We ran HSE06 ΔSCF on r2SCAN+rVV10 geometries on a surface Si atom (bonded to 3 Si, and to Cl of the adsorbate; 0.3 Å below the adsorbate-free surface's top heavy atom; one of 2 alike) beside reacted HfCl4 (split into Cl2Hf (on Si) and 2 × Cl (on Si)) on clean Si(100)-p(2×2) with buckled dimers (at a coverage of 0.85/nm²) (remark: its lab check passed, but had no case like this; other products may be lower) and found that its Si 2p3/2 BE (vs. E_vac of the adsorbate-free surface, one-point calibration to experiment) is 105.14 eV and its ΔBE(Si 2p3/2) vs. the substrate peak is 0.85 eV.

When a surface Si atom (bonded to 3 O, and to Cl of the adsorbate; 1.5 Å below the adsorbate-free surface's top heavy atom) beside reacted ZrCl4 (split into Cl3Zr (on O) and Cl (on Si)) on dried amorphous SiO2, with strained, exposed Si and 1.4 free OH per nm² (coverage 0.69 per nm²) is calculated with PBEsol ΔSCF on r2SCAN+rVV10 geometries (remark: its lab check passed, but had no case like this; one small patch, and a learned potential made the glass; the surface is metastable, as it has a lower form; other products may be lower), the Si 2p3/2 BE (vs. E_vac of the adsorbate-free surface, one-point calibration to experiment) is 108.92 eV and the ΔBE(Si 2p3/2) vs. the substrate peak is 0.34 eV.

When a surface Si atom (bonded to 3 N, and to F of the adsorbate; 0.2 Å below the adsorbate-free surface's top heavy atom) beside reacted HF (split into F (on Si) and H (on N)) on bare β-Si3N4(0001) (coverage 0.67 per nm²) is calculated with PBEsol ΔSCF on r2SCAN+rVV10 geometries (remark: its lab check passed, but had no case like this; the surface is metastable, as it has a lower form; other products may be lower), the Si 2p3/2 BE (vs. E_vac of the adsorbate-free surface, one-point calibration to experiment) is 107.67 eV and the ΔBE(Si 2p3/2) vs. the substrate peak is 0.94 eV.

When a Si atom (in Br3Si; bonded to 3 Br, and to Si of the surface) of reacted SiBr4 (split into Br3Si (on Ni and Si) and Br (on Si)) on clean NiSi(010) (Pnma setting, b the shortest axis) (at a coverage of 0.89/nm²) is calculated with PBEsol ΔSCF on r2SCAN+rVV10 geometries (remark: its lab check passed, but had no case like this; the thin slab distorts; the surface is metastable, as it has a lower form; other products may be lower), the Si 2p3/2 core-electron binding energy (CEBE) from EF on a scale anchored to one measured line is 101.66 eV and the ΔBE(Si 2p3/2) vs. the substrate peak is 1.90 eV.

When a surface Si atom (bonded to 3 Co and 3 Si, and to C of the adsorbate; level with the adsorbate-free surface's top heavy atom; one of 2 alike) beside reacted AlEt3 (split into C2H5Al (on Co and Si) and 2 × C2H5 (on Si)) on CoSi2(111) (bare, Si-Co-Si termination) (at a coverage of 0.91/nm²) is calculated with RPBE ΔSCF on r2SCAN+rVV10 geometries (remark: its lab check passed, but had no case like this; other products may be lower), the Si 2p3/2 core-electron binding energy (CEBE) from EF on a scale anchored to one measured line is 99.15 eV and the ΔBE(Si 2p3/2) vs. the substrate peak is -0.34 eV.